Simulation summary

Compound	Case	Functional	Remark	Result
Si₀.₅Ge₀.₅(001)/SiO₂ interface with Si₀.₅Ge₀.₅ pseudomorphically strained to Si	Si dangling bond (backed by two Si and one Ge, a model of the Pb1 centre) near the interface, 1.0 Å into the Si0.5Ge0.5 from interface 1, total charge 0, reaction: Si• + HF → Si-F + H	r2SCAN+rVV10	one path at one site in one model; the released atom ends up bonded, not free; not checked against measurements	ΔEIS vs. DB⁰ + HF(g) -0.39 eV; final-state energy, EFS, with the bare neutral dangling bond and HF in the gas phase as the energy zero -0.21 eV
threefold-coordinated Ge atom with three O neighbors and a dangling bond in the vicinity of the nitrided-GeO₂/Ge(001) interface	5.1 Å into the amorphous GeO2 from interface 1, total charge 0, reaction: Ge• + HF → Ge-F + H	LC-ωPBE	one path at one site in one model; the released atom ends up bonded, not free; an end point may not be fully relaxed; not checked against measurements	ΔEIS vs. DB⁰ + HF(g) -0.21 eV
near-interface Si dangling bond (back bonds: 2 Si, 1 O) in HfSiO₄ on Si(001)	0.7 Å into the Si from interface 1, the upper (001) face of Si against HfSiO4, total charge 0, reaction: Si• + HF → Si-F + H	HISS	one path at one site in one model; the released atom ends up bonded, not free; not checked against measurements	ΔEIS vs. DB⁰ + HF(g) -0.16 eV; energy at the top of the minimum-energy path relative to the unreacted neutral dangling bond and isolated HF 1.01 eV; final-state energy, EFS, with the bare neutral dangling bond and HF in the gas phase as the energy zero -1.05 eV
a Ga dangling bond (backed by three N) near the interface of SiO2 on GaN(1-100)	0.7 Å into the GaN from interface 2, total charge 0, reaction: Ga• + HF → Ga-F + H	LC-ωPBE	one path at one site in one model; an end point may not be fully relaxed; not checked against measurements	ΔEIS vs. DB⁰ + HF(g) 0.07 eV; final-state energy, EFS, with the bare neutral dangling bond and HF in the gas phase as the energy zero 0.71 eV; reaction energy for infinitely separated reactants and products 0.58 eV
Si₀.₇₅Ge₀.₂₅(110)/SiO₂ interface with Si₀.₇₅Ge₀.₂₅ pseudomorphically strained to Si	Si dangling bond (backed by three Si, a centre of the Pb family) near the interface, 0.7 Å into the Si0.75Ge0.25 from interface 2, total charge 0, reaction: Si• + HF → Si-F + H	r2SCAN meta-GGA	one path at one site in one model; the released atom ends up bonded, not free; not checked against measurements	ΔEIS vs. DB⁰ + HF(g) 0.26 eV; energy at the top of the minimum-energy path relative to the unreacted neutral dangling bond and isolated HF 1.20 eV; final-state energy, EFS, with the bare neutral dangling bond and HF in the gas phase as the energy zero -0.03 eV
threefold-coordinated Si atom with one dangling bond and three C neighbours, near the interface between SiO₂ and 4H-SiC(11̄00)	0.2 Å into the 4H-SiC from interface 1, total charge 0, reaction: Si• + HF → Si-F + H	HISS	one path at one site in one model; the released atom ends up bonded, not free; not checked against measurements	ΔEIS vs. DB⁰ + HF(g) -0.31 eV